Calculated properties

antimony telluride iodide (P3m1) by r²SCAN+rVV10 => wavenumber of the lowest optical phonon at the Γ point 65 1/cm, maximum phonon frequency ω_max at Γ (with NAC) 184 1/cm
AcCuCl₄ (I4₁/a) by r²SCAN+rVV10 => wavenumber of the lowest optical phonon at the Γ point 52 1/cm, maximum zone-center phonon frequency without the nonanalytic correction 268 1/cm